Relaxed structures from a DFT study of these cases:
- N on O's site with added H near the interface of amorphous SiO2 on amorphous InGaZnO4
- N on O's site near the interface of amorphous SiO2 on amorphous InGaZnO4

They can include metastable forms and reference structures, such as a clean host or a free molecule. Learned potentials proposed many of the starting structures, and made any amorphous part.

A periodic cell (Ga20HIn20NO149Si35Zn20), relaxed in r2SCAN:
246
Lattice="11 0 0 0 11 0 0 0 26.3236" pbc="T T T"
O 4.769 10.309 0.042
Si 9.324 10.091 0.11
O 7.632 9.979 0.175
O 6.73 1.903 0.409
O 9.769 0.561 0.455
O 1.551 7.489 0.516
Zn 8.848 2.162 0.617
O 4.65 3.761 0.565
Zn 0.452 5.791 0.591
Ga 6.291 0.167 0.732
O 2.173 2.518 0.724
O 2.124 10.447 0.809
In 5.41 5.81 0.924
O 9.544 6.038 0.984
O 6.636 7.491 1.159
O 10.004 9.042 1.176
In 8.629 7.58 1.898
Ga 0.927 8.719 1.908
Zn 3.01 3.887 1.976
In 1.913 1.012 2.196
O 9.052 3.245 2.195
O 1.07 4.739 2.196
O 6.069 10.781 2.493
O 4.318 5.409 2.678
Zn 4.638 9.371 2.714
O 2.731 8.457 2.833
Ga 10.701 3.616 2.869
O 10.973 7.474 3.085
O 0.749 10.246 3.134
O 6.014 2.842 3.165
O 0.458 2.015 3.321
O 3.528 10.93 3.33
O 3.151 2.539 3.437
Zn 7.872 2.487 3.483
O 8.171 8.544 3.681
Ga 5.571 4.512 3.784
Zn 3.68 6.993 3.751
O 7.033 5.628 3.916
Zn 0.815 5.908 3.91
Zn 7.42 10.286 3.868
In 5.052 1.203 4.01
O 8.567 0.825 4.232
Ga 2.26 9.844 4.153
O 5.153 8.216 4.273
O 10.38 4.525 4.509
In 10.653 0.609 4.654
In 9.973 8.175 4.787
O 2.435 6.134 4.936
Zn 6.849 7.399 4.888
Ga 2.574 2.208 5.168
O 6.182 10.886 5.286
O 1.762 0.559 5.391
O 4.784 4.581 5.448
In 8.417 4.931 5.379
O 7.302 3.145 5.581
O 2.658 9.007 5.708
O 10.583 9.839 5.763
O 4.274 1.884 5.914
O 8.612 6.95 5.856
Zn 5.056 9.307 5.982
O 0.208 7 6.097
O 10.117 1.855 6.308
O 1.886 3.557 6.269
Zn 10.888 3.645 6.337
Ga 3.176 4.98 6.284
In 7.931 1.227 6.361
Ga 1.91 7.521 6.515
Ga 5.65 3.504 6.735
O 6.236 7.934 6.957
In 2.009 10.48 7.249
O 9.465 4.764 7.289
O 3.035 6.387 7.444
Ga 10.014 6.619 7.497
O 8.179 10.497 7.485
O 6.147 1.825 7.619
Zn 10.046 9.816 7.637
O 4.262 10.134 7.576
Ga 4.522 0.955 7.662
O 6.608 4.907 7.661
O 4.02 3.899 7.893
Ga 7.531 8.825 7.911
O 2.758 1.254 8.193
O 1.588 8.612 8.182
Zn 10.367 1.645 8.336
O 9.231 8.111 8.288
Ga 2.41 3.026 8.429
Zn 5.683 6.6 8.376
O 8.501 2.211 8.456
O 0.327 10.984 8.462
Ga 7.976 4.018 8.596
O 0.57 3.235 8.711
O 0.381 6.153 8.765
Ga 6.833 1.465 9.417
In 2.303 6.955 9.401
O 4.365 7.622 9.492
Ga 10.799 4.659 9.626
O 6.857 9.084 9.622
O 5.041 0.704 9.692
Zn 4.853 4.088 9.836
In 4.769 9.601 9.755
O 6.642 3.3 9.927
O 8.968 4.896 9.912
Zn 0.923 9.641 9.964
O 3.141 3.027 10.226
O 6.313 6.128 10.434
O 3.506 5.552 10.571
O 2.831 10.113 10.735
O 7.669 0.691 10.868
In 8.353 9.645 10.939
O 10.316 10.31 10.86
In 3.146 1.121 10.962
O 1.36 8.005 11.098
Ga 7.958 5.82 11.201
O 0.573 4.932 11.278
Ga 4.796 6.724 11.332
O 9.769 2.499 11.405
Zn 2.403 4.255 11.523
O 9.017 7.28 11.674
Ga 10.582 0.886 11.811
In 7.744 2.651 11.835
O 1.273 1.606 11.949
O 4.745 8.511 12.024
O 5.717 2.539 12.344
In 0.16 6.839 12.313
Zn 10.625 3.787 12.592
O 7.641 4.646 12.588
In 2.685 8.939 12.71
O 7.58 9.403 12.87
O 3.613 1.144 13.041
O 4.582 5.698 13.063
O 9.898 0.001 13.381
O 2.206 6.865 13.367
Si 5.122 1.56 13.52
O 2.456 4.168 13.451
Zn 8.275 7.68 13.476
Ga 5.697 9.213 13.542
O 5.928 0.138 13.61
O 10.372 5.438 13.616
O 1.376 10.239 13.726
Zn 7.893 0.158 13.768
Si 3.131 5.62 13.885
O 10.558 8.377 13.917
In 1.916 2.045 13.982
O 8.212 2.063 14.002
In 6.009 4.252 13.958
O 10.846 2.615 14.13
Si 10.878 9.996 14.206
O 6.369 7.738 14.429
O 3.991 9.292 14.485
H 10.096 7.932 14.689
O 5.13 2.537 14.782
Si 9.446 2.566 14.961
Si 9.731 5.503 15.126
N 8.694 6.828 15.194
O 9.061 4.058 15.447
O 3.423 5.646 15.473
O 6.389 5.332 15.593
Si 7.028 6.793 15.614
O 10.404 10.132 15.751
O 2.109 2.029 15.962
O 0.02 5.654 16.11
Si 4.015 9.71 16.069
O 5.35 10.612 16.245
O 9.669 1.614 16.25
O 7.878 10.782 16.448
O 2.707 10.526 16.534
Si 9.468 0.075 16.686
Si 3.588 5.129 17.007
Si 2.447 1.024 17.146
O 4.385 3.747 17.061
O 6.662 7.449 17.059
O 4.206 8.466 17.065
Si 6.48 0.189 17.223
O 6.293 1.787 17.387
O 2.086 4.96 17.617
Si 0.564 5.512 17.605
Si 4.949 2.534 17.936
Si 5.257 7.516 17.852
O 3.766 1.429 18.017
O 4.446 6.127 17.956
O 1.225 0.978 18.206
O 9.875 10.807 18.213
O 0.557 7.005 18.255
O 10.585 4.559 18.489
O 6.436 10.533 18.703
Si 10.897 0.745 19.067
O 10.048 2.097 19.327
O 5.693 8.087 19.32
O 5.352 3.091 19.413
O 2.592 8.12 19.585
Si 1.144 7.396 19.694
Si 10.335 3.613 19.772
Si 5.845 9.611 19.887
O 4.325 9.981 20.334
O 3.123 4.031 20.422
O 0.283 0.053 20.464
O 0.152 8.417 20.467
O 1.334 6.052 20.563
O 0.655 3.538 20.691
Si 4.704 3.857 20.66
O 9.117 4.166 20.715
O 5.275 5.364 20.862
Si 3.322 8.829 20.854
Si 1.778 4.599 21.084
O 6.716 9.78 21.234
Si 0.601 9.73 21.319
O 4.046 7.661 21.735
O 2.168 9.572 21.708
O 4.955 3.017 22.02
Si 5.019 6.413 22.064
Si 8.821 3.979 22.293
O 6.485 6.966 22.419
O 7.536 3.041 22.528
O 1.933 4.735 22.681
O 10.818 9.82 22.708
Si 6.743 10.364 22.765
O 6.069 0.835 22.858
O 8.902 8.037 22.863
Si 6.103 2.433 22.988
O 10.155 3.425 23.015
O 8.531 5.409 23.071
O 8.323 10.604 23.091
Si 7.845 6.891 23.242
O 4.385 5.574 23.331
Si 9.431 9.482 23.413
O 6.08 9.365 23.827
Si 2.932 5.07 23.89
O 5.778 2.884 24.516
Si 10.576 3.435 24.585
O 2.367 6.353 24.722
O 0.749 2.35 24.821
O 2.977 3.705 24.781
O 7.562 6.941 24.849
O 9.707 9.445 24.996
O 3.006 0.932 25.12
O 2.84 9.092 25.075
O 10.913 4.927 25.178
O 9.143 3.165 25.339
Si 2.259 2.377 25.428
In 8.709 5.269 25.621
In 6.175 8.472 25.641
Si 2.754 7.581 25.707
Si 3.166 10.484 25.89
Si 5.953 3.217 26.088
O 4.306 7.287 26.191
O 6.883 4.557 26.31

A periodic cell (Ga20HIn20NO149Si35Zn20, charge +1, net moment 1 μB), relaxed in HSE06:
246
Lattice="11 0 0 0 11 0 0 0 26.3236" pbc="T T T"
O 6.864 4.567 0.004
O 4.754 10.326 0.027
Si 9.31 10.092 0.092
O 7.618 9.978 0.17
O 9.749 0.563 0.414
O 6.708 1.91 0.413
O 1.555 7.502 0.529
Zn 8.842 2.166 0.584
O 4.638 3.773 0.573
Zn 0.431 5.819 0.599
Ga 6.274 0.169 0.721
O 2.161 2.504 0.733
O 2.131 10.45 0.825
In 5.389 5.817 0.921
O 9.525 6.064 1.006
O 6.633 7.481 1.128
O 9.992 9.059 1.168
In 8.608 7.621 1.872
Ga 0.939 8.738 1.914
Zn 3.009 3.879 1.978
In 1.917 1.011 2.207
O 9.075 3.23 2.178
O 1.062 4.741 2.193
O 6.057 10.79 2.485
O 4.336 5.419 2.688
Zn 4.627 9.393 2.734
O 2.74 8.474 2.846
Ga 10.71 3.611 2.869
O 10.996 7.501 3.094
O 0.758 10.261 3.136
O 6.015 2.844 3.205
O 0.467 2.016 3.334
O 3.147 2.542 3.446
O 3.52 10.948 3.362
Zn 7.876 2.493 3.453
O 8.173 8.554 3.664
Ga 5.57 4.517 3.801
Zn 3.682 7.003 3.76
Zn 7.428 10.31 3.848
O 7.033 5.618 3.936
Zn 0.823 5.916 3.889
In 5.049 1.209 4.02
O 8.566 0.85 4.238
Ga 2.254 9.85 4.162
O 5.156 8.228 4.285
O 10.381 4.529 4.506
In 10.647 0.624 4.657
In 9.969 8.173 4.774
O 2.432 6.143 4.945
Zn 6.859 7.403 4.86
Ga 2.567 2.203 5.169
O 6.195 10.909 5.28
O 1.742 0.567 5.417
In 8.438 4.944 5.37
O 4.783 4.581 5.467
O 7.315 3.18 5.619
O 2.633 9.023 5.72
O 10.511 9.857 5.731
O 8.617 6.953 5.84
O 4.26 1.873 5.914
Zn 5.087 9.329 5.979
O 0.203 7.031 6.111
In 7.926 1.247 6.35
O 10.104 1.874 6.306
O 1.89 3.555 6.275
Zn 10.887 3.662 6.327
Ga 3.169 4.979 6.282
Ga 1.909 7.527 6.514
Ga 5.676 3.532 6.747
O 6.258 7.968 6.972
O 9.458 4.788 7.302
In 2.026 10.496 7.258
O 3.012 6.378 7.448
Ga 10.013 6.641 7.5
O 8.164 10.551 7.521
Ga 4.535 0.984 7.644
O 6.154 1.853 7.626
Zn 10.037 9.853 7.612
O 4.271 10.163 7.566
O 6.594 4.909 7.724
O 4.016 3.891 7.899
Ga 7.543 8.866 7.915
O 2.782 1.256 8.238
O 1.618 8.628 8.193
Zn 10.383 1.665 8.313
O 9.23 8.139 8.273
Ga 2.41 3.031 8.438
Zn 5.721 6.634 8.373
O 0.339 10.995 8.447
O 8.51 2.217 8.486
Ga 7.994 4.024 8.607
O 0.579 3.26 8.725
O 0.367 6.182 8.789
Ga 6.871 1.452 9.426
In 2.312 6.956 9.388
O 4.375 7.65 9.488
Ga 10.805 4.681 9.643
O 6.852 9.092 9.629
O 5.083 0.702 9.689
In 4.765 9.627 9.698
Zn 4.867 4.086 9.783
O 8.972 4.885 9.948
Zn 0.926 9.608 9.94
O 6.664 3.289 9.95
O 3.141 3.04 10.245
O 6.328 6.155 10.444
O 3.544 5.571 10.557
O 2.865 10.119 10.743
O 10.278 10.258 10.797
O 7.715 0.678 10.91
In 3.166 1.125 10.911
In 8.341 9.573 10.952
O 1.428 7.997 11.091
Ga 7.962 5.847 11.21
O 0.603 4.957 11.289
Ga 4.801 6.785 11.271
O 9.818 2.515 11.405
Zn 2.464 4.293 11.552
Ga 10.533 0.844 11.707
O 9.021 7.271 11.692
In 7.802 2.679 11.794
O 1.259 1.466 11.908
O 4.743 8.508 12.065
O 5.737 2.463 12.29
In 0.203 6.859 12.316
Zn 10.812 3.729 12.598
O 7.586 4.661 12.588
In 2.686 8.976 12.702
O 7.572 9.332 12.921
O 3.632 1.099 13.003
O 4.571 5.781 13.081
O 9.912 0.012 13.328
O 2.208 6.96 13.428
Si 5.129 1.518 13.498
O 2.455 4.266 13.456
Ga 5.707 9.185 13.55
O 5.948 0.113 13.621
Zn 7.906 0.18 13.617
In 5.838 4.204 13.644
O 10.352 5.414 13.616
Zn 8.638 7.851 13.582
O 10.551 8.396 13.641
O 1.368 10.289 13.837
O 8.244 2.065 13.946
Si 3.105 5.686 13.899
In 1.789 1.537 13.967
O 10.902 2.574 14.137
Si 10.817 9.899 14.125
O 4.008 9.344 14.506
O 6.3 7.719 14.565
O 5.168 2.559 14.713
Si 9.483 2.486 14.917
Si 9.812 5.382 15.124
N 8.576 6.637 15.176
O 9.129 3.974 15.482
O 6.371 5.188 15.48
O 3.45 5.706 15.497
Si 6.894 6.752 15.657
O 10.257 9.993 15.657
O 2.17 1.937 15.876
Si 4.053 9.74 16.087
O 9.687 1.51 16.182
H 5.955 4.688 16.212
O 10.958 5.744 16.173
O 5.342 10.695 16.279
O 2.747 10.499 16.64
O 7.855 10.755 16.556
Si 9.461 10.988 16.655
O 4.545 3.88 17.036
Si 3.526 5.153 17.015
O 4.329 8.471 17.029
Si 2.465 1.032 17.143
O 6.625 7.146 17.178
Si 6.472 0.235 17.276
O 6.308 1.843 17.416
O 2.036 4.857 17.562
Si 0.542 5.494 17.65
Si 5.211 7.493 17.937
O 3.752 1.559 17.993
Si 4.97 2.6 17.952
O 4.295 6.171 18.023
O 1.247 1.033 18.195
O 9.966 10.749 18.156
O 0.61 6.974 18.291
O 10.555 4.54 18.499
O 6.372 10.591 18.753
Si 10.921 0.726 19.033
O 10.045 2.061 19.29
O 5.707 8.121 19.34
O 5.342 3.165 19.419
O 2.595 8.112 19.637
Si 1.155 7.378 19.745
Si 10.313 3.568 19.774
Si 5.817 9.647 19.93
O 0.306 0.03 20.424
O 4.294 9.985 20.367
O 3.097 3.999 20.455
O 0.15 8.397 20.49
O 1.332 6.023 20.587
O 0.632 3.517 20.688
Si 4.679 3.877 20.694
O 9.086 4.104 20.698
O 5.215 5.395 20.877
Si 3.301 8.838 20.91
Si 1.752 4.568 21.117
Si 0.582 9.73 21.323
O 6.695 9.806 21.259
O 2.139 9.576 21.744
O 4.034 7.685 21.786
O 4.965 3.023 22.026
Si 4.988 6.422 22.104
Si 8.806 3.972 22.288
O 6.456 6.961 22.446
O 7.531 3.032 22.548
O 1.901 4.715 22.708
O 10.774 9.849 22.688
O 8.871 8.053 22.841
Si 6.723 10.379 22.795
O 6.045 0.843 22.889
Si 6.098 2.439 23.012
O 10.147 3.441 23.011
O 8.525 5.422 22.999
O 8.3 10.617 23.111
Si 7.842 6.886 23.227
O 4.346 5.568 23.344
Si 9.403 9.488 23.408
O 6.065 9.369 23.84
Si 2.898 5.066 23.915
O 5.766 2.903 24.528
Si 10.552 3.467 24.583
O 2.345 6.357 24.735
O 0.716 2.38 24.841
O 2.949 3.706 24.803
O 7.578 6.925 24.834
O 9.687 9.43 24.986
O 2.961 0.93 25.117
O 2.824 9.097 25.081
O 10.875 4.955 25.181
O 9.116 3.202 25.326
Si 2.227 2.375 25.439
In 6.175 8.463 25.633
In 8.691 5.284 25.66
Si 2.745 7.589 25.712
Si 3.151 10.49 25.89
Si 5.939 3.228 26.101
O 4.299 7.288 26.18

A periodic cell (Ga20HIn20NO149Si35Zn20, charge +1, net moment 1 μB), relaxed in HSE06:
246
Lattice="11 0 0 0 11 0 0 0 26.3236" pbc="T T T"
O 4.752 10.331 0.038
Si 9.314 10.095 0.088
O 7.622 9.982 0.177
O 9.758 0.566 0.405
O 6.719 1.917 0.407
O 1.564 7.507 0.519
Zn 8.852 2.171 0.562
O 4.649 3.777 0.566
Zn 0.438 5.826 0.586
Ga 6.278 0.177 0.711
O 2.169 2.512 0.727
O 2.125 10.451 0.818
In 5.397 5.821 0.905
O 9.53 6.07 0.993
O 6.641 7.485 1.119
O 10.002 9.068 1.168
In 8.615 7.627 1.861
Ga 0.947 8.749 1.898
Zn 3.021 3.886 1.967
In 1.92 1.02 2.195
O 9.092 3.226 2.165
O 1.076 4.751 2.188
O 6.062 10.815 2.48
O 4.342 5.431 2.679
Zn 4.63 9.413 2.702
O 2.744 8.486 2.835
Ga 10.724 3.617 2.854
O 0.012 7.508 3.086
O 0.762 10.271 3.136
O 6.033 2.86 3.206
O 0.487 2.029 3.339
O 3.523 10.964 3.348
Zn 7.889 2.483 3.43
O 3.167 2.558 3.45
Zn 3.696 7.019 3.745
O 8.188 8.57 3.655
Ga 5.576 4.532 3.79
Zn 7.433 10.324 3.833
O 7.038 5.636 3.925
Zn 0.838 5.925 3.885
In 5.045 1.235 4.012
Ga 2.265 9.859 4.148
O 8.579 0.857 4.239
O 5.165 8.254 4.254
O 10.387 4.537 4.489
In 10.661 0.627 4.653
Zn 6.874 7.429 4.834
In 9.991 8.182 4.764
O 2.447 6.164 4.954
Ga 2.568 2.22 5.168
In 8.444 4.947 5.34
O 6.201 10.943 5.265
O 1.755 0.581 5.423
O 4.795 4.595 5.459
O 7.318 3.188 5.637
O 2.66 9.046 5.708
O 10.521 9.862 5.734
O 8.644 6.954 5.822
O 4.264 1.898 5.932
Zn 5.092 9.38 5.946
O 0.245 7.039 6.103
O 1.878 3.583 6.248
O 10.116 1.869 6.306
Zn 10.883 3.661 6.304
Ga 3.175 4.975 6.275
In 7.929 1.24 6.352
Ga 1.96 7.538 6.499
Ga 5.667 3.518 6.735
O 6.245 7.989 6.905
O 9.452 4.786 7.278
In 2.032 10.501 7.259
O 3.209 6.45 7.41
Ga 10.032 6.631 7.467
O 8.136 10.518 7.517
O 6.149 1.857 7.637
Zn 10.014 9.846 7.607
O 4.272 10.17 7.567
Ga 4.531 0.987 7.67
O 6.511 4.905 7.767
O 3.987 3.931 7.899
Ga 7.53 8.813 7.933
Zn 5.332 6.644 8.035
O 1.642 8.613 8.17
O 2.779 1.269 8.273
Zn 10.398 1.665 8.308
O 9.236 8.112 8.261
O 0.337 10.974 8.44
O 8.515 2.227 8.461
Ga 2.433 3.053 8.494
Ga 7.977 4.035 8.589
O 0.43 6.142 8.725
O 0.595 3.245 8.764
Ga 6.881 1.461 9.41
In 2.308 6.992 9.398
O 4.396 7.648 9.495
Ga 10.815 4.691 9.638
O 5.089 0.696 9.697
O 6.871 9.058 9.653
In 4.788 9.621 9.726
Zn 4.959 4.199 9.803
O 8.974 4.942 9.891
O 6.708 3.27 9.998
Zn 0.917 9.636 9.959
O 3.21 3.067 10.27
O 3.477 5.622 10.565
O 6.238 5.96 10.589
O 2.856 10.116 10.735
O 10.276 10.306 10.81
O 7.693 0.686 10.893
In 3.14 1.128 10.879
In 8.338 9.621 10.981
Ga 7.959 5.92 11.109
O 1.391 8.012 11.096
O 0.585 4.975 11.293
Ga 4.774 6.764 11.319
O 9.793 2.538 11.458
Zn 2.475 4.303 11.557
O 8.996 7.297 11.689
Ga 10.529 0.871 11.753
In 7.776 2.615 11.847
O 1.254 1.514 11.919
O 4.74 8.5 12.069
In 0.176 6.862 12.336
O 5.78 2.6 12.48
Zn 10.918 3.701 12.622
O 7.714 4.711 12.607
In 2.678 8.968 12.711
O 3.64 1.097 12.946
O 7.588 9.384 12.928
O 4.509 5.718 13.108
H 8.497 4.855 13.167
O 9.902 0.024 13.361
O 2.162 6.951 13.442
Si 5.101 1.509 13.536
O 2.351 4.262 13.461
O 5.951 0.128 13.607
O 10.239 5.385 13.605
Zn 8.59 7.87 13.615
O 10.529 8.404 13.642
Ga 5.711 9.196 13.562
Zn 7.91 0.171 13.795
O 1.363 10.292 13.815
Si 3.045 5.667 13.92
In 1.822 1.53 13.99
O 8.255 2.088 14.011
In 5.703 4.179 13.99
Si 10.817 9.902 14.135
O 10.922 2.557 14.159
O 3.995 9.329 14.492
O 6.379 7.815 14.584
O 4.993 2.432 14.828
Si 9.518 2.5 14.967
Si 9.831 5.418 15.179
N 8.631 6.683 15.231
O 6.535 5.245 15.426
O 9.187 3.989 15.531
O 3.429 5.652 15.502
Si 6.927 6.76 15.652
O 10.289 9.996 15.676
O 2.131 1.89 15.914
O 0.057 5.752 16.137
Si 4.047 9.687 16.089
O 9.723 1.513 16.219
O 5.355 10.62 16.269
O 7.866 10.772 16.482
O 2.739 10.451 16.622
Si 9.474 10.986 16.667
Si 3.551 5.116 17.034
O 4.293 8.412 17.025
O 4.414 3.771 17.052
Si 2.466 0.972 17.166
O 6.655 7.222 17.163
Si 6.477 0.199 17.254
O 6.294 1.797 17.405
O 2.054 4.904 17.619
Si 0.564 5.519 17.652
Si 4.949 2.549 17.945
Si 5.239 7.465 17.92
O 3.768 1.451 18.016
O 4.364 6.118 18.016
O 1.249 0.954 18.223
O 9.928 10.742 18.181
O 0.573 7.001 18.296
O 10.552 4.557 18.471
O 6.429 10.536 18.724
Si 10.905 0.714 19.05
O 10.058 2.073 19.269
O 5.694 8.096 19.341
O 5.336 3.12 19.412
O 2.588 8.131 19.613
Si 10.317 3.583 19.746
Si 1.152 7.394 19.739
Si 5.837 9.623 19.91
O 4.317 9.989 20.342
O 0.257 0.038 20.46
O 3.105 3.996 20.457
O 0.156 8.404 20.506
O 1.351 6.037 20.574
O 0.634 3.537 20.663
Si 4.689 3.863 20.674
O 9.092 4.112 20.681
O 5.23 5.381 20.861
Si 3.313 8.848 20.879
Si 1.76 4.577 21.101
O 6.707 9.795 21.247
Si 0.591 9.735 21.336
O 2.16 9.601 21.719
O 4.034 7.683 21.755
O 4.974 3.022 22.02
Si 4.991 6.421 22.073
Si 8.815 3.975 22.269
O 6.456 6.964 22.43
O 7.546 3.031 22.538
O 1.896 4.719 22.697
O 10.809 9.826 22.721
O 8.878 8.049 22.832
Si 6.742 10.378 22.776
O 6.066 0.843 22.877
Si 6.111 2.439 22.997
O 10.158 3.45 22.996
O 8.526 5.421 22.991
O 8.321 10.613 23.09
Si 7.841 6.885 23.209
O 4.346 5.574 23.321
Si 9.415 9.479 23.404
O 6.083 9.379 23.835
Si 2.902 5.071 23.895
O 5.778 2.901 24.517
Si 10.561 3.475 24.567
O 2.354 6.36 24.726
O 0.722 2.388 24.835
O 2.957 3.713 24.793
O 7.577 6.925 24.818
O 9.674 9.417 24.988
O 2.966 0.936 25.117
O 2.83 9.102 25.074
O 10.882 4.963 25.171
O 9.125 3.21 25.311
Si 2.235 2.384 25.429
In 8.699 5.293 25.64
In 6.189 8.464 25.618
Si 2.753 7.592 25.7
Si 3.152 10.494 25.886
Si 5.95 3.233 26.087
O 4.307 7.294 26.171
O 6.874 4.572 26.317

A periodic cell (Ga20HIn20NO149Si35Zn20), relaxed in HSE06:
246
Lattice="11 0 0 0 11 0 0 0 26.3236" pbc="T T T"
O 6.871 4.556 0
O 4.764 10.324 0.004
Si 9.309 10.081 0.084
O 7.618 9.967 0.167
O 9.747 0.554 0.391
O 6.712 1.899 0.41
O 1.556 7.497 0.524
Zn 8.842 2.157 0.59
O 4.643 3.765 0.558
Zn 0.431 5.811 0.597
Ga 6.274 0.159 0.718
O 2.171 2.506 0.724
O 2.146 10.459 0.816
In 5.391 5.804 0.919
O 9.525 6.059 0.993
O 6.643 7.462 1.116
O 9.992 9.052 1.162
In 8.613 7.612 1.871
Ga 0.938 8.722 1.922
Zn 2.997 3.878 1.984
In 1.915 1.01 2.202
O 9.053 3.225 2.18
O 1.049 4.734 2.191
O 6.052 10.776 2.478
O 4.324 5.408 2.679
Zn 4.623 9.385 2.749
O 2.73 8.467 2.848
Ga 10.692 3.607 2.866
O 10.981 7.488 3.089
O 0.755 10.253 3.123
O 5.995 2.834 3.194
O 0.438 2 3.302
O 3.123 2.534 3.445
O 3.517 10.941 3.357
Zn 7.86 2.496 3.471
O 8.166 8.552 3.654
Ga 5.556 4.506 3.802
Zn 3.669 6.993 3.763
O 7.018 5.608 3.931
Zn 0.805 5.905 3.907
Zn 7.419 10.304 3.855
In 5.042 1.2 4.026
O 8.557 0.845 4.242
Ga 2.243 9.854 4.166
O 5.147 8.211 4.286
O 10.363 4.521 4.5
In 10.64 0.623 4.654
In 9.957 8.169 4.772
O 2.422 6.133 4.941
Zn 6.849 7.396 4.865
Ga 2.565 2.201 5.18
O 6.174 10.888 5.272
O 1.738 0.56 5.4
In 8.418 4.941 5.38
O 4.766 4.573 5.463
O 7.302 3.167 5.595
O 2.629 9.015 5.716
O 10.531 9.847 5.718
O 8.601 6.953 5.824
O 4.259 1.873 5.911
Zn 5.074 9.316 5.994
O 0.194 7.021 6.099
O 10.11 1.867 6.305
O 1.875 3.559 6.261
Zn 10.879 3.659 6.336
Ga 3.156 4.979 6.293
In 7.934 1.256 6.362
Ga 1.893 7.531 6.526
Ga 5.652 3.526 6.752
O 6.249 7.959 6.98
O 9.457 4.79 7.286
In 2.014 10.489 7.26
O 3 6.382 7.451
Ga 10.016 6.633 7.502
O 8.174 10.53 7.479
O 6.138 1.842 7.612
Zn 10.043 9.837 7.601
O 4.255 10.153 7.574
Ga 4.515 0.973 7.661
O 6.597 4.912 7.686
O 4.001 3.896 7.902
Ga 7.536 8.863 7.919
O 2.753 1.266 8.186
O 1.592 8.626 8.184
Zn 10.37 1.661 8.336
O 9.227 8.132 8.258
Zn 5.71 6.631 8.4
O 0.324 10.989 8.443
O 8.494 2.229 8.454
Ga 2.402 3.027 8.457
Ga 7.97 4.029 8.608
O 0.568 3.262 8.734
O 0.371 6.172 8.777
Ga 6.829 1.472 9.411
In 2.302 6.973 9.402
O 4.361 7.645 9.502
Ga 10.787 4.688 9.647
O 6.859 9.118 9.628
O 5.043 0.711 9.68
In 4.76 9.621 9.736
Zn 4.841 4.092 9.832
O 6.634 3.299 9.93
O 8.954 4.907 9.923
Zn 0.924 9.645 9.982
O 3.13 3.026 10.249
O 6.296 6.132 10.437
O 3.501 5.566 10.57
O 2.856 10.133 10.746
O 10.305 10.344 10.842
O 7.673 0.709 10.86
In 8.357 9.656 10.947
In 3.156 1.128 10.992
O 1.403 8.001 11.092
Ga 7.939 5.845 11.219
O 0.549 4.975 11.307
Ga 4.784 6.74 11.323
O 9.775 2.515 11.419
Zn 2.382 4.286 11.525
O 8.978 7.281 11.688
Ga 10.588 0.902 11.82
In 7.75 2.663 11.809
O 1.285 1.597 11.971
O 4.744 8.498 12.057
O 5.732 2.513 12.348
In 0.145 6.903 12.333
Zn 10.598 3.827 12.6
O 7.615 4.638 12.574
In 2.688 8.931 12.735
O 7.597 9.446 12.871
O 3.62 1.152 13.059
O 4.575 5.703 13.075
O 9.938 0.064 13.395
O 2.207 6.865 13.389
Si 5.132 1.55 13.533
O 2.46 4.173 13.457
Ga 5.743 9.199 13.534
O 5.935 0.135 13.641
O 10.28 5.482 13.636
Zn 8.536 7.851 13.59
O 10.461 8.413 13.647
Zn 7.914 0.202 13.722
O 1.386 10.189 13.766
In 5.978 4.234 13.893
Si 3.127 5.622 13.895
In 1.913 2.043 13.987
O 8.233 2.097 13.996
O 10.87 2.679 14.139
Si 10.849 9.9 14.12
O 6.538 7.754 14.416
O 4.058 9.256 14.511
O 5.145 2.544 14.776
Si 9.474 2.551 14.956
Si 9.804 5.45 15.179
O 9.102 4.035 15.507
O 6.445 5.301 15.514
O 3.432 5.636 15.485
N 8.735 6.795 15.451
Si 6.983 6.77 15.631
O 10.323 10.007 15.677
O 2.123 2.031 15.961
H 9.19 7.486 16.042
O 0.091 5.638 16.127
Si 4.044 9.711 16.078
O 9.719 1.546 16.196
O 5.377 10.601 16.286
O 2.74 10.54 16.517
O 7.892 10.766 16.498
Si 9.498 0.012 16.639
Si 3.603 5.115 17.012
Si 2.475 1.028 17.136
O 4.434 3.757 17.066
O 6.619 7.424 17.061
O 4.192 8.475 17.093
Si 6.502 0.189 17.258
O 6.319 1.787 17.413
O 2.115 4.924 17.643
Si 0.601 5.475 17.636
Si 4.973 2.538 17.945
Si 5.227 7.521 17.878
O 3.789 1.441 18.006
O 4.434 6.128 17.965
O 1.274 0.965 18.214
O 9.954 10.754 18.155
O 0.56 6.97 18.274
O 10.605 4.52 18.488
O 6.44 10.54 18.739
Si 10.931 0.705 19.035
O 10.074 2.052 19.291
O 5.698 8.092 19.328
O 5.35 3.093 19.425
O 2.581 8.101 19.601
Si 1.143 7.366 19.714
Si 10.341 3.561 19.761
Si 5.835 9.614 19.905
O 4.31 9.967 20.339
O 0.284 0.01 20.438
O 3.113 3.985 20.463
O 0.148 8.378 20.486
O 1.341 6.013 20.559
O 0.647 3.507 20.697
Si 4.697 3.84 20.677
O 9.109 4.097 20.685
O 5.244 5.355 20.867
Si 3.311 8.818 20.864
Si 1.767 4.565 21.103
O 6.698 9.78 21.25
Si 0.592 9.706 21.317
O 4.036 7.655 21.741
O 2.156 9.558 21.714
O 4.972 3.002 22.028
Si 4.998 6.402 22.07
Si 8.818 3.958 22.27
O 6.461 6.952 22.423
O 7.545 3.013 22.531
O 1.904 4.731 22.696
O 10.803 9.808 22.699
O 8.882 8.03 22.832
Si 6.74 10.359 22.777
O 6.067 0.825 22.887
Si 6.113 2.422 23.001
O 10.151 3.43 23.009
O 8.524 5.404 22.988
O 8.32 10.595 23.084
Si 7.841 6.869 23.21
O 4.354 5.566 23.327
Si 9.416 9.463 23.398
O 6.088 9.352 23.832
Si 2.907 5.069 23.898
O 5.787 2.89 24.52
Si 10.557 3.461 24.579
O 2.357 6.355 24.731
O 0.725 2.378 24.836
O 2.957 3.705 24.786
O 7.574 6.908 24.817
O 9.68 9.409 24.98
O 2.97 0.932 25.105
O 2.827 9.094 25.078
O 10.879 4.951 25.173
O 9.126 3.194 25.329
Si 2.238 2.377 25.43
In 8.693 5.277 25.647
In 6.181 8.451 25.626
Si 2.749 7.587 25.71
Si 3.16 10.492 25.881
Si 5.947 3.218 26.093
O 4.302 7.285 26.183
